First-principles data

1. Al4IrNiSr2 (space group Amm2, No. 38): DFT (r2SCAN) D(E_F) 0.48 per eV per atom
2. FeZr2Hf (space group C2/m, No. 12): DFT (r2SCAN) zz component of the Hf electric-field-gradient tensor in its principal axis system 12.1 ×10²¹ V/m², EFG asymmetry parameter η at the Hf site 0.30, modulus of the hafnium nuclear quadrupole coupling e²Qq/h 984 MHz, highest Hf NQR frequency 209 MHz, zz component of the Fe electric-field-gradient tensor in its principal axis system 4.37 ×10²¹ V/m², EFG asymmetry parameter η at the Fe site 0.22
3. ZrNiAl4 (space group Cmcm): DFT (r2SCAN) maximum ρλ over the transport axes 27.3 ×10⁻¹⁶ Ω m²
4. CuS2F (space group C2221, No. 20): r2SCAN+rVV10 bulk modulus B 49 GPa
5. Ag3Nd2CsTe5 (space group Cmcm, No. 63): r2SCAN+rVV10 nearest-neighbour Ag–Te distance 2.78 angstrom, nearest-neighbour Nd–Te distance 3.13 angstrom, nearest-neighbour Cs–Te distance 3.79 angstrom
6. In5Pt3La2 (space group Cmc21, No. 36): DFT (r2SCAN) In 5s electron count per atom (filled states) 1.1, DOS-weighted average of E − E_F over occupied In 5s states -5.67 eV, In 5p electron count per atom (filled states) 2.0, DOS-weighted average of E − E_F over occupied In 5p states -2.95 eV
7. Cs3TlMn2Br8 (space group P-3m1): r2SCAN+U+rVV10 Cs 5p electron count per atom (filled states) 6.0, occupied Cs 5p band center relative to the valence band maximum -7.40 eV, Tl 6s electron count per atom (filled states) 1.9, occupied Tl 6s band center relative to the valence band maximum -3.43 eV, Tl 6p electron count per atom (filled states) 0.9, Mn 3d electron count per atom (filled states) 5.2
8. Ga4Mg2La (space group Immm, No. 71): DFT (r2SCAN) bare conduction-electron plasma energy E_p 4.06 eV, minimum Drude plasma frequency over polarization directions 2.45 eV, lowest plasmon frequency 13.39 eV, solar absorptance of an opaque sample 45 %, T_vis of a 10 nm film 20 %, bandwidth of hyperbolic dispersion 0.00 eV
9. ScYO2Se (space group P21/m, No. 11): DFT (r2SCAN) C44 72.8 GPa, C55 40.2 GPa, C66 18.5 GPa, C15 24.4 GPa, C25 16.3 GPa, C35 0.8 GPa
10. Cr2CoTe4 (space group C2/m, No. 12): DFT (r2SCAN) average volume per atom 23.2 Å³/atom
11. AlAg2Mg4 (space group R-3m, No. 166): DFT (r2SCAN) C11 96.4 GPa, C12 54.8 GPa, C13 28.3 GPa, C33 81.2 GPa, C44 18.8 GPa, C14 -15.1 GPa
12. MnTaP (space group P-62m, No. 189): DFT (r2SCAN) imaginary part of the dielectric constant due to interband transitions at 3 eV 17, imaginary part of the dielectric constant due to interband transitions at 5 eV 9.4
13. Sc2H2Br3Cl (space group P3m1, No. 156): r2SCAN+rVV10 ΔH_f -1.62 eV per atom
14. AgCuYLa (space group P4mm, No. 99): DFT (r2SCAN) L* value 73, color coordinate a* 9, b* coordinate in CIELAB colour space -5, C* (CIELAB color) 11
15. Ca2Ni4RuGe3 (space group P-4m2): DFT (r2SCAN) unscreened plasma frequency 3.39 eV, rms Fermi velocity ⟨v_F²⟩^(1/2) 3.53 ×10⁵ m/s, ρλ 15.9 ×10⁻¹⁶ Ω m², minimum plasma frequency 1.40 eV, maximum plasma energy ħω_p 4.03 eV, figure of merit ρλ along the optimal transport axis 11.4 ×10⁻¹⁶ Ω m²
16. Cr2Mo4V5 (space group P-1, No. 2): DFT (r2SCAN) zz component of the Cr electric-field-gradient tensor in its principal axis system 0.68 ×10²¹ V/m², EFG asymmetry parameter η at the Cr site 0.27, modulus of the chromium nuclear quadrupole coupling e²Qq/h 2.48 MHz, highest Cr NQR frequency 1.25 MHz
17. KYbP2O7 (space group P21/c): DFT (r2SCAN) net spin moment 0.09 μB per atom
18. Zn5IrZr6 (space group Cmmm, No. 65): DFT (r2SCAN) D(E_F) 0.46 per eV per atom
19. BaZnCr2O8 (space group R-3): hybrid DFT (HSE06) calculated direct band gap 4.15 eV, bandgap calculated with spin–orbit coupling (SOC) 4.11 eV
20. NiTl2GeO6 (space group C2/m, No. 12): r2SCAN+U density of states effective mass for electrons 0.20 mₑ, effective density of states for electrons at room temperature 2.3e+18 cm⁻³, CB1–CB2 separation within the CBM spin channel 1.89 eV, effective mass of holes 3.3 mₑ, valence band DOS mass 3.8 mₑ, effective density of states in the valence band at room temperature 1.8e+20 cm⁻³
21. CoNi3S4 (space group P-43m, No. 215): DFT (r2SCAN) bare conduction-electron plasma energy E_p 2.93 eV, lowest plasmon frequency 3.80 eV, width of the transparent window on the high-energy side of the plasmon 0.67 eV, plasmonic FOM (−Re ε/Im ε) at 633 nm 0.39, solar absorptance of an opaque sample 47 %, T_vis of a 10 nm film 45 %
22. C17H14N2O (space group P-1, No. 2): r2SCAN+rVV10 bulk modulus B 12 GPa
23. HfTaAs3O12 (space group R3c, No. 161): DFT (r2SCAN) ΔH_f -2.14 eV per atom
24. ordered Mg0.5Hg0.5Te (space group C2/c, No. 15): r2SCAN+rVV10 CBM effective mass 0.45 mₑ
25. IrTe2S6 (space group C2/m, No. 12): r2SCAN+rVV10 Ir 5d projected DOS at the Fermi level (states/eV per Ir atom) 0.28, Te 5s projected DOS at the Fermi level (states/eV per Te atom) 0.085, Te 5p projected DOS at the Fermi level (states/eV per Te atom) 0.050, S 3p projected DOS at the Fermi level (states/eV per S atom) 0.20
26. MoLaBa2O6 (space group P21/c, No. 14): r2SCAN+U valence-band hole effective mass at an angle of 4° to the reciprocal axis c* 3.0 mₑ, hole effective mass at 4 degrees from the crystallographic a direction 6.8 mₑ, hole effective mass along the b axis 12 mₑ
27. AlPu3 (space group Pm-3m, No. 221): DFT (r2SCAN) bare conduction-electron plasma energy E_p 3.18 eV, lowest plasmon frequency 11.74 eV, plasmonic FOM (−Re ε/Im ε) at 633 nm 0.18, solar absorptance of an opaque sample 39 %, T_vis of a 10 nm film 18 %, average interband contribution to Im(ε) in the 800–2500 nm range 41
28. Cu3Ca2O5 (space group Cmmm, No. 65): DFT (r2SCAN) rigidity modulus 56.0 GPa, Young modulus 147 GPa, ν 0.31, mass density 4.96 g/cm3, bulk modulus under hydrostatic loading 112 GPa, A^U 5.5
29. IrNiLaGe2 (space group I-4m2, No. 119): DFT (r2SCAN) average volume per atom 18.2 Å³/atom
30. CeTaV2O6 (space group R3): r2SCAN+U shifted to the HSE06 gap static index of refraction (electronic only) 2.20, high-frequency dielectric constant ε_∞ 4.84, n(589 nm) 2.31, birefringence in the long-wavelength limit 0.060, 589 nm birefringence 0.073, Abbe number 12
31. Cu3AgLi4F12 (space group Im-3, No. 204): r2SCAN+U zz component of the Li electric-field-gradient tensor in its principal axis system 0.03 ×10²¹ V/m², zz component of the Ag electric-field-gradient tensor in its principal axis system 0.00 ×10²¹ V/m², zz component of the Cu electric-field-gradient tensor in its principal axis system -17.2 ×10²¹ V/m², EFG asymmetry parameter η at the Cu site 0.11, modulus of the copper nuclear quadrupole coupling e²Qq/h 91.8 MHz, highest Cu NQR frequency 46.0 MHz
32. Ag5MgBa6 (space group Cmmm, No. 65): DFT (r2SCAN) Ba 5d projected DOS at the Fermi level (states/eV per Ba atom) 1.36, Ag 4d projected DOS at the Fermi level (states/eV per Ag atom) 0.041